Calculated properties

We ran DFT (r2SCAN) on CoPtAl2(0 1 0) (space group Pmc21) (20.6 Å thick layer) (remark: doubtful: it includes the strain energy of another functional's geometry) and found that its surface energy γ is 2.1 J/m².

We ran PBE+D4 on Al5InSb6(10-10) (space group P31m) (6.5 Å thick layer) and found that its calculated VBM–CBM gap is 0.5 eV.

We ran PET-OMat-S (machine-learned potential) on the (0 0 1) face of galena (PbS) (space group Fm-3m) (8.9 Å thick layer) and found that its surface energy γ is 0.2 J/m².

We ran vdW-DF-cx on the (001) surface of Ni3Al4 (space group C2/m) (13.6 Å film) and found that its density of states within about 0.2 eV of the Fermi energy is 0.499 states/eV per atom.